Formula  System  Functional  Remark  E$_{seg}$ at the most stable site (reference: most stable site in bulk W, negative = bound) [eV]
C at the Σ17 (530)[001] symmetric tilt grain boundary in bcc W  1.14 solute atoms per nm²  DFT-PBEsol  the same calculation in r2SCAN missed its lab check  -2.73